Simulation summary

Task: estimate the GGA-PBE result for hexagonal vanadium diboride (-3% equibiaxial strain in (0001), other strain components zero).
Answer: lowest optical phonon frequency at Γ (imaginary shown as negative) 507.3 cm^-1

Task: estimate the DFT-LDA result for sinoite (disilicon dinitride oxide).
Answer: lowest optical phonon frequency at Γ (imaginary shown as negative) 178.0 cm^-1

Task: estimate the PET-MAD-S 1.6 (machine-learned potential) result for As2 K2 Sn1 (No. 72).
Answer: lowest optical phonon frequency at Γ (imaginary shown as negative) 41.40 cm^-1

Q: What does GGA-PBEsol give for tantalum monoarsenide (No. 109) ((110)-plane biaxial strain: +1.5%)?
A: The lowest optical phonon frequency at Γ (imaginary shown as negative) is 117.9 cm^-1.

Q: What does PET-OMAD-S+D3(BJ) (machine-learned potential) give for hexagonal InGaO3 (No. 194) (at 3 GPa)?
A: The lowest optical phonon frequency at Γ (imaginary shown as negative) is 84.08 cm^-1.

Q: What does GGA-PBEsol give for Cd1 La2 O6 Ti1 (No. 225)?
A: The lowest optical phonon frequency at Γ (imaginary shown as negative) is -284.5 cm^-1.

Task: estimate the SevenNet-l3i5 (machine-learned potential) result for K1 La1 O4 Ti1 (No. 107).
Answer: lowest optical phonon frequency at Γ (imaginary shown as negative) -55.43 cm^-1

Task: estimate the DFT-LDA result for Sc2YN3 (Immm).
Answer: lowest optical phonon frequency at Γ (imaginary shown as negative) 158.1 cm^-1

Task: estimate the SevenNet-l3i5 (machine-learned potential) result for Hf1 N4 Sn1 Sr2 (No. 12).
Answer: lowest optical phonon frequency at Γ (imaginary shown as negative) -37.77 cm^-1

Task: estimate the GGA-PBEsol result for a 2D form of antimony(III) sulfide.
Answer: lowest optical phonon frequency at Γ (imaginary shown as negative) 55.45 cm^-1

Q: What does GGA-PBE give for Pb1 Se1 Te1 Zn1 (No. 156)?
A: The lowest optical phonon frequency at Γ (imaginary shown as negative) is 22.32 cm^-1.

Task: estimate the MACE-MPA-0 (machine-learned potential) result for a sheet of Ge2P2Te (-2.4% biaxial strain in its plane).
Answer: lowest optical phonon frequency at Γ (imaginary shown as negative) 22.12 cm^-1

Q: What does GGA-PBEsol give for Al1 O4 Sc1 Zn1 (No. 160)?
A: The lowest optical phonon frequency at Γ (imaginary shown as negative) is 107.0 cm^-1.

Task: estimate the vdW-DF-C09 result for barium aluminum tantalate (No. 225).
Answer: lowest optical phonon frequency at Γ (imaginary shown as negative) 143.6 cm^-1

Q: What does GGA-PBE give for Ga3Li (Pm-3m) (-1.6% biaxial strain in the (111) plane)?
A: The lowest optical phonon frequency at Γ (imaginary shown as negative) is 91.02 cm^-1.

Task: estimate the PET-OMAD-S (machine-learned potential) result for TaNbP2 (Pmm2).
Answer: lowest optical phonon frequency at Γ (imaginary shown as negative) 123.5 cm^-1

Task: estimate the PET-MAD-S 1.6 (machine-learned potential) result for tetratantalum hafnium pentacarbide (No. 12).
Answer: lowest optical phonon frequency at Γ (imaginary shown as negative) 80.86 cm^-1

Q: What does GGA-PBE give for C2 Si1 Ti1 (No. 186) ((0001)-plane biaxial strain: -1%)?
A: The lowest optical phonon frequency at Γ (imaginary shown as negative) is 94.74 cm^-1.

Task: estimate the PET-OMAD-S (machine-learned potential) result for a 2D form of niobium(IV) selenide (same cell size and shape as NbS2).
Answer: lowest optical phonon frequency at Γ (imaginary shown as negative) 131.3 cm^-1

Task: estimate the GFN1-xTB (tight binding) result for Ge1 Si3 (No. 160) ((0001)-plane biaxial strain: +4.5%).
Answer: lowest optical phonon frequency at Γ (imaginary shown as negative) 79.58 cm^-1

Task: estimate the PET-OMat-S (machine-learned potential) result for Ge1 Na2 O4 Zn1 (No. 164).
Answer: lowest optical phonon frequency at Γ (imaginary shown as negative) -135.2 cm^-1

Q: What does GGA-PBEsol give for Li3As (P63/mmc) (on the lattice of Li3Sb)?
A: The lowest optical phonon frequency at Γ (imaginary shown as negative) is 66.04 cm^-1.

Q: What does GGA-PBEsol give for Al2 Ba1 Hf1 O6 (No. 155)?
A: The lowest optical phonon frequency at Γ (imaginary shown as negative) is -238.5 cm^-1, the relative permittivity ε_r (electronic contribution, averaged over directions) is 4.735, the n_∞ (orientational average) is 2.176 and the Δn (n_e − n_o) is 0.016.

Task: estimate the optB88-vdW result for S1 Te1 W1 (No. 160) ((0001)-plane biaxial strain: -0.5%).
Answer: lowest optical phonon frequency at Γ (imaginary shown as negative) 147.9 cm^-1